DFT results

r2SCAN+rVV10 gives orthorhombic Ag3HfCl8 [C222, #21] a density of states at the Fermi energy of 0.37 per eV per atom.
r2SCAN predicts that monoclinic AgZn2 [C2/m, #12] has an interband part of Im ε(ω) at a photon energy of 3 eV of 13 and an interband part of Im ε(ω) at a photon energy of 5 eV of 2.6.